ωB97X-D3(BJ) run on saddle point for the gas-phase Rh(CH2CHCH2)3 + CH3SH → Rh(CH2CHCH2)2(CH3S) + CH3CHCH2 protonolysis reaction, on the singlet surface finished: Rh-C distance (breaking bond) = 2.26 Å, Rh-C Mayer bond order (breaking bond) = 0.72, H-S distance (breaking bond) = 1.61 Å, H-S Mayer bond order (breaking bond) = 0.50, Rh-S distance (forming bond) = 2.35 Å, Rh-S Mayer bond order (forming bond) = 0.67
ωB97X-D3(BJ) run on product complex of the gas-phase protolysis Rh(C2H4)2Cp + CH3SH → Rh(C2H4)2(CH3S) + CpH, singlet spin state finished: Rh-C distance (bond that the reaction breaks) = 2.12 Å, Rh-C Mayer bond order (bond that the reaction breaks) = 2.38, H-S distance (bond that the reaction breaks) = 2.62 Å, H-S Mayer bond order (bond that the reaction breaks) = 0.00, Rh-S distance (bond that the reaction forms) = 2.43 Å, Rh-S Mayer bond order (bond that the reaction forms) = 0.85